Calculated properties

Pb₂CaCl₆ [P4₂/mnm, tetragonal] | r2SCAN+rVV10 shifted to the HSE06 gap | refractive index extrapolated to infinite wavelength 1.89 | clamped-ion dielectric permittivity ε(∞) 3.55 | index of refraction at 589 nm 1.94 | Δn (long-wavelength limit) 0.048 | birefringence at 589 nm 0.049 | constringence 23
LiK₂GeBr₅ [Cmc2₁, orthorhombic] | r2SCAN+rVV10 shifted to the HSE06 gap | refractive index extrapolated to infinite wavelength 1.94 | clamped-ion dielectric permittivity ε(∞) 3.77 | index of refraction at 589 nm 2.02 | Δn (long-wavelength limit) 0.055 | birefringence at 589 nm 0.065 | constringence 17
SnBiF₅ [Cm, monoclinic] | r2SCAN shifted to the HSE06 gap | refractive index extrapolated to infinite wavelength 1.83 | clamped-ion dielectric permittivity ε(∞) 3.34 | index of refraction at 589 nm 1.87 | Δn (long-wavelength limit) 0.064 | birefringence at 589 nm 0.070 | constringence 28
SnRhCuS₄ [Imma, orthorhombic] | r2SCAN shifted to the HSE06 gap | refractive index extrapolated to infinite wavelength 3.21 | clamped-ion dielectric permittivity ε(∞) 10.3 | index of refraction at 589 nm 4.12 | Δn (long-wavelength limit) 0.035 | birefringence at 589 nm 0.187 | threshold energy for direct absorption of 1 per micrometer 1.82 eV
Li10B14O25Br2 [F23] | r2SCAN shifted to the HSE06 gap | refractive index extrapolated to infinite wavelength 1.65 | clamped-ion dielectric permittivity ε(∞) 2.72 | index of refraction at 589 nm 1.66 | constringence 82 | threshold energy for direct absorption of 1 per micrometer 8.09 eV | calculated E_onset − Eg 0.20 eV
Na2AgPaS4 [P2/m] | r2SCAN shifted to the HSE06 gap | refractive index extrapolated to infinite wavelength 2.45 | clamped-ion dielectric permittivity ε(∞) 6.01 | index of refraction at 589 nm 2.94 | Δn (long-wavelength limit) 0.363 | birefringence at 589 nm 0.870 | threshold energy for direct absorption of 1 per micrometer 1.94 eV
PtGeTe [P2₁3, cubic] | r2SCAN shifted to the HSE06 gap | refractive index extrapolated to infinite wavelength 4.98 | clamped-ion dielectric permittivity ε(∞) 24.8 | index of refraction at 589 nm 5.06 | threshold energy for direct absorption of 1 per micrometer 0.90 eV | calculated E_onset − Eg 0.39 eV | threshold energy for direct absorption of 10 per micrometer 1.18 eV
ZnCd₂SrF₈ [P-1, triclinic] | r2SCAN shifted to the HSE06 gap | refractive index extrapolated to infinite wavelength 1.54 | clamped-ion dielectric permittivity ε(∞) 2.38 | index of refraction at 589 nm 1.55 | Δn (long-wavelength limit) 0.007 | birefringence at 589 nm 0.007 | constringence 75
C₇H₁₅NO₅ [P2₁, monoclinic] | r2SCAN+rVV10 shifted to the HSE06 gap | refractive index extrapolated to infinite wavelength 1.61 | clamped-ion dielectric permittivity ε(∞) 2.58 | index of refraction at 589 nm 1.62 | Δn (long-wavelength limit) 0.012 | birefringence at 589 nm 0.012 | constringence 74
Nd₂LiCsS₄ [Cmcm, orthorhombic] | r2SCAN+rVV10 shifted to the HSE06 gap | refractive index extrapolated to infinite wavelength 2.25 | clamped-ion dielectric permittivity ε(∞) 5.08 | index of refraction at 589 nm 2.38 | Δn (long-wavelength limit) 0.049 | birefringence at 589 nm 0.067 | threshold energy for direct absorption of 1 per micrometer 3.10 eV
C₄H₄N₂NiO₁₀V₄ [Cmcm, orthorhombic] | r2SCAN+rVV10 shifted to the HSE06 gap | refractive index extrapolated to infinite wavelength 2.38 | clamped-ion dielectric permittivity ε(∞) 5.68 | Δn (long-wavelength limit) 0.673 | birefringence at 589 nm 0.621 | threshold energy for direct absorption of 1 per micrometer 1.66 eV | calculated E_onset − Eg 0.04 eV
AmFeCaNaO₆ [F-43m, cubic] | r2SCAN+U shifted to the HSE06 gap | refractive index extrapolated to infinite wavelength 2.55 | clamped-ion dielectric permittivity ε(∞) 6.49 | index of refraction at 589 nm 2.24 | threshold energy for direct absorption of 1 per micrometer 1.87 eV | calculated E_onset − Eg 0.24 eV | threshold energy for direct absorption of 10 per micrometer 1.92 eV
CdIBr [P3m1, trigonal] | r2SCAN shifted to the HSE06 gap + spin-orbit coupling | refractive index extrapolated to infinite wavelength 2.14 | clamped-ion dielectric permittivity ε(∞) 4.57 | index of refraction at 589 nm 2.23 | Δn (long-wavelength limit) 0.045 | birefringence at 589 nm 0.053 | constringence 16
UBi₂Tl₂Se₆ [C2/m, monoclinic] | r2SCAN+rVV10 shifted to the HSE06 gap | refractive index extrapolated to infinite wavelength 2.99 | clamped-ion dielectric permittivity ε(∞) 8.93 | index of refraction at 589 nm 3.34 | Δn (long-wavelength limit) 0.162 | birefringence at 589 nm 0.271 | threshold energy for direct absorption of 1 per micrometer 2.06 eV
BaCuSi2As3 [Pnma] | r2SCAN shifted to the HSE06 gap | refractive index extrapolated to infinite wavelength 3.27 | clamped-ion dielectric permittivity ε(∞) 10.7 | index of refraction at 589 nm 3.93 | Δn (long-wavelength limit) 0.265 | birefringence at 589 nm 0.529 | threshold energy for direct absorption of 1 per micrometer 1.88 eV
CuCaBaF₇ [P2₁/c, monoclinic] | r2SCAN shifted to the HSE06 gap | refractive index extrapolated to infinite wavelength 1.60 | clamped-ion dielectric permittivity ε(∞) 2.56 | index of refraction at 589 nm 1.63 | Δn (long-wavelength limit) 0.034 | birefringence at 589 nm 0.040 | constringence 24
half-Heusler BiPdTb | r2SCAN+rVV10 shifted to the HSE06 gap (remark: 4f levels left out) | refractive index extrapolated to infinite wavelength 4.48 | clamped-ion dielectric permittivity ε(∞) 20.1 | index of refraction at 589 nm 4.68 | threshold energy for direct absorption of 1 per micrometer 0.49 eV | calculated E_onset − Eg 0.18 eV | threshold energy for direct absorption of 10 per micrometer 1.22 eV
SiO₂ [I4/mcm, tetragonal] | r2SCAN shifted to the HSE06 gap | refractive index extrapolated to infinite wavelength 1.38 | clamped-ion dielectric permittivity ε(∞) 1.91 | index of refraction at 589 nm 1.39 | Δn (long-wavelength limit) 0.001 | birefringence at 589 nm 0.001 | constringence 87 [measured: SiO2 (phase not stated): refractive index 1.54 (powder, filler pigment); SiO2 (quartz (amethyst), P3121): size of the birefringence 0.009 (single crystal); SiO2 (α-quartz, P3121): electronic permittivity 2.4]
CeSrNaF₆ [P3, trigonal] | r2SCAN+U shifted to the HSE06 gap | refractive index extrapolated to infinite wavelength 1.49 | clamped-ion dielectric permittivity ε(∞) 2.21 | index of refraction at 589 nm 1.49 | Δn (long-wavelength limit) 0.009 | birefringence at 589 nm 0.010 | constringence 110
HfVSi2O7 [C2] | r2SCAN+U shifted to the HSE06 gap | refractive index extrapolated to infinite wavelength 1.79 | clamped-ion dielectric permittivity ε(∞) 3.21 | index of refraction at 589 nm 1.82 | Δn (long-wavelength limit) 0.050 | birefringence at 589 nm 0.056 | constringence 43
Ho₂DyRb₃O₆ [C2/m, monoclinic] | r2SCAN shifted to the HSE06 gap | refractive index extrapolated to infinite wavelength 1.83 | clamped-ion dielectric permittivity ε(∞) 3.34 | index of refraction at 589 nm 1.86 | Δn (long-wavelength limit) 0.061 | birefringence at 589 nm 0.065 | constringence 42
C₄H₁₄ClErO₉ [C2/c, monoclinic] | r2SCAN+rVV10 shifted to the HSE06 gap | refractive index extrapolated to infinite wavelength 1.58 | clamped-ion dielectric permittivity ε(∞) 2.48 | index of refraction at 589 nm 1.59 | Δn (long-wavelength limit) 0.094 | birefringence at 589 nm 0.099 | constringence 63
FeP₂O₇ [C2/m, monoclinic] | r2SCAN+U shifted to the HSE06 gap | refractive index extrapolated to infinite wavelength 1.79 | clamped-ion dielectric permittivity ε(∞) 3.19 | index of refraction at 589 nm 2.05 | Δn (long-wavelength limit) 0.224 | birefringence at 589 nm 0.700 | threshold energy for direct absorption of 1 per micrometer 2.10 eV
Ta₂UO₈ [C2/m, monoclinic] | r2SCAN shifted to the HSE06 gap | refractive index extrapolated to infinite wavelength 2.18 | clamped-ion dielectric permittivity ε(∞) 4.75 | index of refraction at 589 nm 2.24 | Δn (long-wavelength limit) 0.167 | birefringence at 589 nm 0.167 | constringence 28
VRbBr₃ [P6₃cm, hexagonal] | r2SCAN+U+rVV10 shifted to the HSE06 gap | refractive index extrapolated to infinite wavelength 1.83 | clamped-ion dielectric permittivity ε(∞) 3.34 | index of refraction at 589 nm 1.86 | Δn (long-wavelength limit) 0.043 | birefringence at 589 nm 0.049 | constringence 33
Tl2NiAs2O6 [P-1] | r2SCAN+U+rVV10 shifted to the HSE06 gap | refractive index extrapolated to infinite wavelength 2.08 | clamped-ion dielectric permittivity ε(∞) 4.32 | index of refraction at 589 nm 2.16 | Δn (long-wavelength limit) 0.129 | birefringence at 589 nm 0.178 | constringence 18
PdSrGeO₅ [C2/c, monoclinic] | r2SCAN shifted to the HSE06 gap | refractive index extrapolated to infinite wavelength 2.44 | clamped-ion dielectric permittivity ε(∞) 5.93 | index of refraction at 589 nm 2.64 | Δn (long-wavelength limit) 0.077 | birefringence at 589 nm 0.263 | threshold energy for direct absorption of 1 per micrometer 1.72 eV
NpNa₂Rb₃O₆ [C2/m, monoclinic] | r2SCAN shifted to the HSE06 gap | refractive index extrapolated to infinite wavelength 1.84 | clamped-ion dielectric permittivity ε(∞) 3.38 | index of refraction at 589 nm 1.89 | Δn (long-wavelength limit) 0.011 | birefringence at 589 nm 0.011 | constringence 23
C₁₂H₁₁NO₃ [P-1, triclinic] | r2SCAN+rVV10 shifted to the HSE06 gap | refractive index extrapolated to infinite wavelength 1.83 | clamped-ion dielectric permittivity ε(∞) 3.36 | index of refraction at 589 nm 1.90 | Δn (long-wavelength limit) 0.499 | birefringence at 589 nm 0.599 | constringence 15
HgAgSbSe₂ [P2₁/m, monoclinic] | r2SCAN+rVV10 shifted to the HSE06 gap | refractive index extrapolated to infinite wavelength 4.16 | clamped-ion dielectric permittivity ε(∞) 17.3 | index of refraction at 589 nm 3.35 | Δn (long-wavelength limit) 1.718 | birefringence at 589 nm 0.696 | threshold energy for direct absorption of 1 per micrometer 0.76 eV
C₁₁H₁₄N₄O₅ [P-1, triclinic] | r2SCAN+rVV10 shifted to the HSE06 gap | refractive index extrapolated to infinite wavelength 1.74 | clamped-ion dielectric permittivity ε(∞) 3.04 | index of refraction at 589 nm 1.79 | Δn (long-wavelength limit) 0.240 | birefringence at 589 nm 0.274 | constringence 23
Zn₂CdK₃F₉ [P-3m1, trigonal] | r2SCAN shifted to the HSE06 gap | refractive index extrapolated to infinite wavelength 1.47 | clamped-ion dielectric permittivity ε(∞) 2.17 | index of refraction at 589 nm 1.48 | Δn (long-wavelength limit) 0.001 | birefringence at 589 nm 0.001 | constringence 87